According to r2SCAN meta-GGA, Sc<sub>8</sub>As<sub>3</sub>PS<sub>3</sub> (R-3m, #166) has a ΔH<sub>f</sub> of -1.71 eV per atom.